Simulation summary

[HSE06] AlAu (No. 11) (remark: not checked against measurements): G/A (ballistic) across (001) = 0.637 ×10¹⁵ S/m², G/A (ballistic) across (100) = 0.402 ×10¹⁵ S/m², G/A (ballistic) across (010) = 0.482 ×10¹⁵ S/m², G/A (ballistic) across (110) = 0.494 ×10¹⁵ S/m², G/A (ballistic) across (101) = 0.549 ×10¹⁵ S/m², G/A (ballistic) across (011) = 0.546 ×10¹⁵ S/m²
[DD-RSH-CAM] 4H-SiC, Nb substituting for C (Nb_C), Wyckoff 2a site, 4-fold coordinated by Si, mean neighbour distance 1.89 Å: no-phonon line energy for electron trapping by the defect in charge state +2 = 1.90 eV, Franck–Condon relaxation energy on electron trapping by the +2 charge state = 0.28 eV, ⟨ħω⟩ (e⁻ capture, initial q = +2) = 80 meV, Huang–Rhys factor S (lower bound, electron capture, q = +2) = 3.5, classical electron capture barrier ΔE_b (initial charge +2) = 2.35 eV, emission maximum assuming radiative electron capture by a center of charge +2 = 1.62 eV
[r²SCAN+rVV10 with HSE06 band edges] 2H-MoS2 (No. 194), Mn substituting for Mo (Mn_Mo) (remark: such peaks were too low in GaN; this method missed its lab check on levels): emission maximum assuming radiative hole capture by a center of charge -1 = 0.77 eV
[RPBE//r²SCAN+rVV10] β-Si3N4(0001) with NH2 and NH coverages of 6.0 and 6.0 nm⁻², etch step (*N)2ZrF2 + HF(g) + H2O(g) → (*N)ZrF3 + *NH + H2O(g) (HF breaking the Zr-N back bond, with H2O as the proton's relay; once the site has reacted with 1 HF; Zr in place of the reacting Si atom; the site also has a dative bond to *NH; the site also has a dative bond to *NH2), 1.50 nm² slab model (remark: not checked against measurements; other bonds change too): E(separated products) − E(separated reactants) at the best site found = -1.25 eV
[PBE0-D3(BJ)//ωB97X-D3(BJ)] gas-phase dissociative electron attachment e⁻ + AuMe(N2) → Au(N2)⁻ + CH3 (remark: not checked against measurements): thermochemical onset at 0 K = 1.12 eV
[ωB97M-V/C-PCM//B3LYP-D4 with no outer waters] complex formation step C2H3N3 + [Ga(H2O)6]³⁺ ⇌ [Ga(C2H3N3)(H2O)5]³⁺ + H2O in aqueous medium, ligand, in any protonation state: 1,2,4-triazole (remark: the same calculation in ωB97M-V/SMD missed its lab check): log10 of the association constant at 25 °C = 5.8
[DD-RSH-CAM] tetragonal HfO2, Mo at an interstitial site (Mo_i) (remark: a lower state may be missing; less sure for a partly filled d or f shell; this method missed its lab check): transition level ε(+3/+2) measured from the VBM = 3.47 eV, transition level ε(+3/+2) measured down from the CBM = 3.85 eV, transition level ε(+2/+1) measured from the VBM = 5.20 eV, transition level ε(+2/+1) measured down from the CBM = 2.12 eV, transition level ε(+1/0) measured from the VBM = 5.44 eV, transition level ε(+1/0) measured down from the CBM = 1.88 eV
[RPBE] Al on the Sc site at the coincidence interface between Al3Sc(111) and O-terminated α-quartz SiO2(0001), SiO2 strained 1.7% and 1.7% to fit a 3:4 surface-cell match at 30°, antisite density one per 0.87 nm² (remark: not checked against measurements; an idealized interface, with no sites tried inside the SiO2; the partner has distorted; a lower structure may exist; the antisite atom relaxes over 1 Å off that site): minimum segregation energy over all sites, relative to a substitutional site in bulk Al3Sc (negative if bound) = -0.96 eV
[LDA] rutile TiO2 with 2 Er for Ti and 1 O vacancy in 16 formula units, lowest arrangement found, stress-free, space group P1, the ideal rutile cell's axes a ≤ b (remark: not checked against measurements; the rutile cell can't hold a distortion that may lower it; undoped rutile TiO2 comes out much too soft; includes local shifts around the defects): mean Ti polar displacement ⟨u_a⟩ = 0.042 Å, average polar shift of Ti in the b direction = 0.034 Å, mean Ti polar displacement along the c axis = 0.018 Å
[transition-state theory on optB88-vdW//r²SCAN+rVV10 (no better than guessing on published processes)] bare Ru(0001) versus amorphous HfO2 with 6.7 OH per nm², initial uptake of tetrakis(dimethylamido)hafnium after the inhibitor diethyl sulfide (100 Pa; a full layer wherever it stays), precursor at 10 Pa (remark: r2SCAN+rVV10 missed its lab check on sticking probabilities; first steps on ideal surfaces, not a film's selectivity; one patch of a glass that a learned potential made; this approach missed its lab check on selectivity; uptake on Ru(0001) is rough): log10 of the uptake selectivity for Ru(0001) over HfO2 (ratio of rates) at 150 °C = -12.1, log10 of the uptake selectivity for Ru(0001) over HfO2 (ratio of rates) at 250 °C = -11.8, log10 of the uptake selectivity for Ru(0001) over HfO2 (ratio of rates) at 350 °C = -11.6
[LDA on PBEsol geometries] Rh65N35 in the amorphous state, generated by melt quenching (remark: some light atoms bonded to each other; partly a metal with trapped N2 molecules; not fully relaxed; a learned potential made the glass): D(E_F) = 0.77 states/(eV atom)
[PBEsol] polar orthorhombic (Pca21) Hf0.75Zr0.25O2 with uncompensated vacancies on 4.69% of the O sites, stress-free, one quasi-random Hf24Zr8O61 cell, single domain, axis 1 the long one and 3 along the polarization as counted from fluorite (remark: not checked against measurements): d33 = -3.6 pm/V, d31 = -1.4 pm/V, d32 = -2.0 pm/V, d15 = -2.0 pm/V, d24 = 8.0 pm/V, piezoelectric strain coefficient d33,f of a laterally clamped film, along c = -4.80 pm/V